First-principles data

[HSE] Pb5S2Se2Te [C2/m]: atomic volume = 29.3 Å³ per atom
[GGA-PBEsol] Zr3Mo2C2N3 [R3m], at 5 GPa (remark: doubtful: this method may have relaxed the cell to another structure than the given one): electronic DOS in a window of about ±0.2 eV centered on the Fermi energy = 0.477 states/eV per atom
[MACE-MPA-0+D3(BJ) (machine-learned potential)] Zn2Pb2GeO8 [C2/m] (remark: without LO-TO splitting): ω_max(Γ) = 596 cm-1
[sX-LDA] LiCu2TaSeS3 [Imm2] (remark: doubtful: it includes the strain energy of another functional's geometry): relative energy vs. Cm ordering = 1.331 meV/atom